Simulation summary

PbSnTe2 (Cmmm), neutral Pb-on-Sn antisite, under -1% of biaxial strain in the (110) plane ({100} on the underlying cubic axes), 32-atom cell, from the pure elements | DFT-PBE (remark: doubtful: it includes the strain energy of another functional's geometry) | E_f: -0.1 eV
K2PdH4 (I4/mmm), neutral Pd vacancy, 35-atom cell, from the pure elements | DFT-PBE (remark: doubtful: it includes the strain energy of another functional's geometry) | E_f: 1.0 eV
LaOs4As12 (lanthanum osmium arsenide) (Im-3), neutral arsenic interstitial (As_{i}), 34-atom cell, chemical potentials of the pure elements | MACE-MPA-0 (machine-learned potential) | E_f: 3.0 eV
GeSi5Sn2 (Cm), neutral silicon interstitial (Si_{i}), 32-atom cell, chemical potentials of the pure elements | DFT-PBE | E_f: 2.5 eV
TaMoS3Se (P3m1), neutral S vacancy (site 2 of 3), 24-atom cell, from the pure elements | DFT (r2SCAN) (remark: doubtful: it includes the strain energy of another functional's geometry) | E_f: 3.2 eV
C2GeSi2Sn (P3m1), neutral missing germanium atom (v_{Ge}) (site 2 of 2), 48-atom cell, chemical potentials of the pure elements | DFT-PBE | E_f: -1.1 eV
SnSi3 (tin silicide) (Pmma), neutral tin interstitial (Sn_{i}), silicon-rich, 32 atoms/cell | PET-OMat-S (machine-learned potential) | E_f: 1.5 eV
NaCl-type lithium hydride, neutral missing hydrogen atom (v_{H}), lithium-rich, 54 atoms/cell | DFT-PBEsol | E_f: 0.6 eV
GeNi2Pt2Si3 (Pm), neutral missing platinum atom (v_{Pt}) (site 2 of 2), 32-atom cell, chemical potentials of the pure elements | DFT-PBEsol | E_f: 2.0 eV
HfTi2Nb2N5 (hafnium titanium niobium nitride) (C2/m), neutral missing nitrogen atom (v_{N}) (next to 2 Hf, 1 Nb and 3 Ti), 30-atom cell, chemical potentials of the pure elements | DFT-PBEsol | E_f: 3.0 eV
titanium orthosilicate (P2), neutral missing oxygen atom (v_{O}) (site 4 of 6), 36-atom cell, chemical potentials of the pure elements | DFT-PBE | E_f: 5.3 eV
nickel gallium sulfide, neutral missing sulfur atom (v_{S}) (3-fold site) in a sheet, 28-atom cell, chemical potentials of the pure elements | SevenNet-0 (machine-learned potential) | E_f: 1.8 eV
antifluorite Mg2Ge (Fm-3m), neutral Mg vacancy, 24-atom cell, Mg-rich | SevenNet-0 (machine-learned potential) | E_f: 1.3 eV
PbAl2SnO6 (lead aluminum tin oxide) (R3), neutral missing aluminum atom (v_{Al}) (site 2 of 2), 40-atom cell, chemical potentials of the pure elements | DFT-PBE (remark: doubtful) | E_f: 6.7 eV
kesterite-type CZTSe, neutral antisite copper on the tin sublattice (Cu_{Sn}), 32-atom cell, chemical potentials of the pure elements | DFT-PBE | E_f: 1.1 eV
In2Ga2AlP5 (indium gallium aluminum phosphide) (Cm), neutral lithium at an interstitial site (Li_{i}), 30-atom cell, chemical potentials of the pure elements | PET-OMat-S+D3(BJ) (machine-learned potential) | E_f: -0.5 eV